β-gallia, Ca–C complex (Ca(Ga)–C(O)), most stable configuration of each charge state | HSE06 (remark: the pair may not be bound; the supercell may bias an open shell's anisotropy; not checked against measurements) | slope of the formation energy with tensile biaxial strain in the (001) plane (charge -2, Fermi level at the valence band top): -386 meV/% | slope of the formation energy with tensile strain under uniaxial stress along [100] (charge -2, Fermi level at the valence band top): -104 meV/%
α-quartz silicon dioxide (No. 154), H–Al complex (H(i)–Al(Si)), most stable configuration of each charge state | HSE06 (remark: the supercell may bias an open shell's anisotropy; not checked against measurements) | slope of the formation energy with tensile biaxial strain in the (001) plane (charge +1, Fermi level at the valence band top): -63 meV/% | slope of the formation energy with tensile strain under uniaxial stress along [100] (charge +1, Fermi level at the valence band top, minimum over orientations): -51 meV/% | slope of the formation energy with tensile strain under uniaxial stress along [100] (charge +1, Fermi level at the valence band top, maximum over orientations): 0 meV/%
θ-aluminium oxide (No. 12), N–Mg complex (N(O)–Mg(Al)), most stable configuration of each charge state | r²SCAN (remark: the supercell may bias an open shell's anisotropy; not checked against measurements) | slope of the formation energy with tensile biaxial strain in the (001) plane (charge +1, Fermi level at the valence band top): -126 meV/% | slope of the formation energy with tensile strain under uniaxial stress along [100] (charge +1, Fermi level at the valence band top): 33 meV/%